Calculated properties

Y₂NClI₂ in #115, on the lattice of La2NClI2
functional: HSE06
calculated band gap: 1.46 eV

PtCs₂I₃F₃ in #42
functional: PBE0
calculated band gap: 1.96 eV

Fe₂Cu₂PAs in #99
functional: PBEsol
calculated band gap: 0.00 eV

W2MoO9 in Cmmm, +0.8% uniaxial strain along [001]
functional: PBE
calculated band gap: 0.26 eV

ordered Cd₀.₁₂₅Zn₀.₈₇₅S in #156, +5.4% shear strain between [0001] and [1-100]
functional: HSE06@PBE
calculated band gap: 2.55 eV

SnO2 in P6222, on the lattice of TiO2
functional: HSE03
calculated band gap: 3.66 eV
experiment: unstrained SnO2 (rutile, P42/mnm): band gap = 3.5 eV

InGa2Al3Sb6 in P31m
functional: PBE
calculated band gap: 0.25 eV

Ga₄ZnCdO₈ in #216, at 20 GPa
functional: LDA
calculated band gap: 2.52 eV

PbSrRb₂Br₆ in #14, -3.6% uniaxial strain along [100], other dimensions held
functional: PBE0@PBE
calculated band gap: 3.99 eV

AlInNSb in #8
functional: LDA
calculated band gap: 0.00 eV

Ta2O5 in Cm, +4.5% uniaxial strain along [001]
functional: PBE
calculated band gap: 2.95 eV
experiment: unstrained Ta2O5 (phase not stated): band gap = 4.0 eV (approximate)

CdGeCO in #160
functional: PBE
calculated band gap: 0.00 eV